First-principles data

compound & symmetry & theory & remark & energy of mixing from Ti2MnSe6 and Ti2MnS6 in the C2/m structure [meV/atom] \\
\hline
Ti$_{2}$MnSe$_{4}$S$_{2}$ & C2/m, no. 12 & HSE06 & doubtful: it includes the strain energy of another functional's geometry & -1.437 \\